TASK gives an O vacancy adjacent to the Si(001)/SiO2 interface in model 2 (at a depth of 0.2 Å in amorphous SiO2 from interface 1) (remark: one site in one model; shallow levels aren't counted) a stable charge across the gap of Si of 0.00 e.